Simulation summary

DD-RSH-CAM gives Mn on the Al site (Mn_Al) in zinc blende aluminum arsenide (remark: this charge state isn't settled) a distance from the Mn atom to its nearest neighbour, As (charge +1) of 2.54 Å, a displacement of the Mn atom from the lattice site (charge +1) of 0.00 Å, a distance from the Mn atom to its nearest neighbour, As (charge 0) of 2.54 Å, a displacement of the Mn atom from the lattice site (charge 0) of 0.02 Å, a distance from the Mn atom to its nearest neighbour, As (charge -1) of 2.54 Å and a displacement of the Mn atom from the lattice site (charge -1) of 0.02 Å.